Calculations on perovskite CaTiO3 with 7 Hf for Ti in 8 formula units (one quasi-random cell, stress-free, space group P-1, pseudocubic axes a ≤ b ≤ c) with PBEsol on r2SCAN+rVV10 geometries (remark: not checked against measurements) yield an a-axis Born effective charge averaged over the Ca atoms of 2.36 e, a mean calcium dynamical effective charge along the b axis of 2.44 e, an average c-axis Born charge of calcium of 2.46 e, an a-axis Born effective charge averaged over the Hf atoms of 5.66 e, a mean hafnium dynamical effective charge along the b axis of 5.73 e and an average c-axis Born charge of hafnium of 5.73 e.
Calculations on the Ruddlesden–Popper (RP) compound Ca3Zr2O7 ((001) film at +2% biaxial strain, space group Cmc21, the ideal Ruddlesden-Popper cell's axes a ≤ b) with PBEsol on r2SCAN+rVV10 geometries (remark: not checked against measurements) yield an a-axis Born effective charge averaged over the Ca atoms of 2.37 e, a mean calcium dynamical effective charge along the b axis of 2.37 e, an average c-axis Born charge of calcium of 2.48 e, an a-axis Born effective charge averaged over the Zr atoms of 5.70 e, a mean zirconium dynamical effective charge along the b axis of 5.70 e and an average c-axis Born charge of zirconium of 5.22 e.
Calculations on perovskite CaSnO3 (stress-free, space group Pnma, pseudocubic axes a ≤ b ≤ c) with PBEsol on r2SCAN+rVV10 geometries (remark: not checked against measurements) yield an a-axis Born effective charge averaged over the Ca atoms of 2.38 e, a mean calcium dynamical effective charge along the b axis of 2.48 e, an average c-axis Born charge of calcium of 2.48 e, an a-axis Born effective charge averaged over the Sn atoms of 4.19 e, a mean tin dynamical effective charge along the b axis of 4.22 e and an average c-axis Born charge of tin of 4.22 e.
With PBEsol on r2SCAN+rVV10 geometries, we obtain for (Ca + F)-doped rutile TiO2 (8-f.u. cell, 1 Ti replaced with Ca, 2 O replaced with F) (most stable of the configurations tested, unstressed P1 structure, axes as in ideal rutile with a ≤ b) (remark: not checked against measurements) an a-axis Born effective charge averaged over the Ca atoms of 2.64 e, a mean calcium dynamical effective charge along the b axis of 2.59 e, an average c-axis Born charge of calcium of 2.90 e, an a-axis Born effective charge averaged over the Ti atoms of 5.65 e, a mean titanium dynamical effective charge along the b axis of 5.49 e and an average c-axis Born charge of titanium of 6.63 e.
Calculations on CaHfO3 in its perovskite form (Pnma phase, (001) film biaxially strained by 0%, pseudocubic setting with a ≤ b) with PBEsol on r2SCAN+rVV10 geometries (remark: not checked against measurements; functionals give different space groups) yield an a-axis Born effective charge averaged over the Ca atoms of 2.45 e, a mean calcium dynamical effective charge along the b axis of 2.36 e, an average c-axis Born charge of calcium of 2.45 e, an a-axis Born effective charge averaged over the Hf atoms of 5.63 e, a mean hafnium dynamical effective charge along the b axis of 5.55 e and an average c-axis Born charge of hafnium of 5.63 e.